DFT results

We ran r²SCAN on GaBa (space group Cmcm, no. 63) and found that its D_calc is 4.89 g/cm3, its cohesive energy per atom is 2.88 eV per atom and its D(EF) is 0.831 per eV per atom. When BaSiH6 (space group R-3m, no. 166) is calculated with r²SCAN+rVV10, the D_calc is 3.24 g/cm3, the decomposition energy (negative if stable) is 21 meV/atom and the cohesive energy per atom is 2.95 eV per atom. We ran r²SCAN+rVV10 on AlKSiS4 (space group I222, no. 23) and found that its D_calc is 2.10 g/cm3 and its cohesive energy per atom is 4.36 eV per atom. We ran r²SCAN on Pt4Al5Si3 (space group I-42m) and found that its D_calc is 8.40 g/cm3, its decomposition energy (negative if stable) is 11 meV/atom, its cohesive energy per atom is 5.39 eV per atom and its D(EF) is 0.35 per eV per atom. When AlCuLi2 (space group Fm-3m, no. 225) is calculated with r²SCAN, the D_calc is 3.23 g/cm3, the cohesive energy per atom is 2.67 eV per atom and the D(EF) is 0.288 per eV per atom. When LiAlSiS4 (space group P222) is calculated with r²SCAN, the D_calc is 2.16 g/cm3, the decomposition energy (negative if stable) is 25 meV/atom and the cohesive energy per atom is 4.24 eV per atom. When Li2NaPH2 (space group P2_1/m, no. 11) is calculated with r²SCAN+rVV10, the D_calc is 1.48 g/cm3, the decomposition energy (negative if stable) is 50 meV/atom and the cohesive energy per atom is 2.54 eV per atom. We ran PBEsol on SnNiLi (space group P6_3/mmc, no. 194) and found that its D_calc is 6.86 g/cm3 and its D(EF) is 0.37 per eV per atom. When RuVSi (space group Pnma, no. 62) is calculated with PBE, the D_calc is 7.28 g/cm3, the decomposition energy (negative if stable) is 108 meV/atom, the cohesive energy per atom is 6.05 eV per atom and the D(EF) is 1.12 per eV per atom. We ran r²SCAN on Pd2BaP2 (space group P4/mmm, no. 123) and found that its D_calc is 6.53 g/cm3, its cohesive energy per atom is 4.31 eV per atom and its D(EF) is 0.20 per eV per atom. We ran r²SCAN+rVV10 on Li4CdSb2 (space group R3m) and found that its D_calc is 4.47 g/cm3, its decomposition energy (negative if stable) is -4 meV/atom and its cohesive energy per atom is 2.53 eV per atom. When Zn2Mg3Ba (space group P6/mmm, no. 191) is calculated with r²SCAN, the D_calc is 3.75 g/cm3, the decomposition energy (negative if stable) is 24 meV/atom, the cohesive energy per atom is 1.82 eV per atom and the D(EF) is 0.61 per eV per atom. We ran PBEsol on VCs2OF5 (space group I4mm, no. 107) and found that its D_calc is 3.98 g/cm3. We ran r²SCAN+rVV10 on CsCuZrTe3 (space group Cmcm) and found that its D_calc is 5.82 g/cm3, its decomposition energy (negative if stable) is -33 meV/atom, its cohesive energy per atom is 4.04 eV per atom and its D(EF) is 0.06 per eV per atom. We ran r²SCAN+rVV10 on In4Ca5Rb6Cl20 (space group P1, no. 1) and found that its D_calc is 2.77 g/cm3, its decomposition energy (negative if stable) is 54 meV/atom and its cohesive energy per atom is 3.71 eV per atom. When SbOBr (antimony oxybromide) (space group Pnma, no. 62) is calculated with r²SCAN+rVV10, the D_calc is 5.12 g/cm3, the decomposition energy (negative if stable) is 1 meV/atom and the cohesive energy per atom is 3.50 eV per atom. When ZnPt2Li (space group I4/mmm, no. 139) is calculated with r²SCAN, the D_calc is 14.07 g/cm3, the decomposition energy (negative if stable) is 16 meV/atom, the cohesive energy per atom is 4.23 eV per atom and the D(EF) is 0.27 per eV per atom. We ran r²SCAN on RuNaAs (space group P4/nmm, no. 129) and found that its D_calc is 5.78 g/cm3, its decomposition energy (negative if stable) is -69 meV/atom, its cohesive energy per atom is 3.91 eV per atom and its D(EF) is 0.26 per eV per atom. We ran r²SCAN on Li2PbO3 (lithium metaplumbate) (space group C2/c, no. 15) and found that its D_calc is 6.98 g/cm3, its decomposition energy (negative if stable) is -36 meV/atom and its cohesive energy per atom is 4.00 eV per atom. We ran rev-vdW-DF2 on 2H-WS2 (space group P63/mmc) and found that its D_calc is 7.61 g/cm3 and its decomposition energy (negative if stable) is -893 meV/atom. In experiments on it, the density is 7.5 g/cm³ (tungstenite, hexagonal, 283 K). When VTiLi2N3 (space group R3m, no. 160) is calculated with r²SCAN, the D_calc is 4.20 g/cm3, the decomposition energy (negative if stable) is 98 meV/atom, the cohesive energy per atom is 5.06 eV per atom and the D(EF) is 0.09 per eV per atom. When K2WO4 (space group C2/m) is calculated with r²SCAN, the D_calc is 4.23 g/cm3, the decomposition energy (negative if stable) is -105 meV/atom and the cohesive energy per atom is 5.38 eV per atom. Experimentally, it has a density of 4.208 g/cm³ (monoclinic). When BeThB5 (space group P4mm, no. 99) is calculated with r²SCAN, the D_calc is 6.65 g/cm3, the decomposition energy (negative if stable) is 128 meV/atom, the cohesive energy per atom is 6.23 eV per atom and the D(EF) is 0.13 per eV per atom. When GaInS (space group P-3m1, no. 164) is calculated with r²SCAN+rVV10, the D_calc is 5.13 g/cm3, the decomposition energy (negative if stable) is 128 meV/atom, the cohesive energy per atom is 3.31 eV per atom and the D(EF) is 0.25 per eV per atom. When SrCaSn (space group Pnma) is calculated with r²SCAN+rVV10, the D_calc is 3.95 g/cm3, the decomposition energy (negative if stable) is -36 meV/atom and the cohesive energy per atom is 3.36 eV per atom. We ran r²SCAN on LaPbOF3 (space group R3m, no. 160) and found that its D_calc is 6.98 g/cm3, its decomposition energy (negative if stable) is 82 meV/atom and its cohesive energy per atom is 5.38 eV per atom. We ran r²SCAN+rVV10 on CaAuSb (space group P63/mmc) and found that its D_calc is 7.91 g/cm3, its cohesive energy per atom is 3.84 eV per atom and its D(EF) is 0.04 per eV per atom. When Au3Cu (space group Pm-3m, no. 221) is calculated with r²SCAN, the D_calc is 16.85 g/cm3, the decomposition energy (negative if stable) is 13 meV/atom, the cohesive energy per atom is 3.56 eV per atom and the D(EF) is 0.27 per eV per atom. We ran r²SCAN+D4 on HgMoO4 (space group I41/a) and found that its D_calc is 7.76 g/cm3 and its decomposition energy (negative if stable) is 29 meV/atom. We ran r²SCAN on MgEu2Si2O7 (space group P-42_1m, no. 113) and found that its D_calc is 5.00 g/cm3, its decomposition energy (negative if stable) is -17 meV/atom and its cohesive energy per atom is 6.13 eV per atom. We ran r²SCAN on Ag2CaAs2 (space group I4/mmm, no. 139) and found that its D_calc is 6.37 g/cm3, its decomposition energy (negative if stable) is 90 meV/atom, its cohesive energy per atom is 3.16 eV per atom and its D(EF) is 0.39 per eV per atom. We ran r²SCAN on SnPd5Si (space group P4/mmm, no. 123) and found that its D_calc is 10.29 g/cm3, its decomposition energy (negative if stable) is -21 meV/atom, its cohesive energy per atom is 4.67 eV per atom and its D(EF) is 0.15 per eV per atom.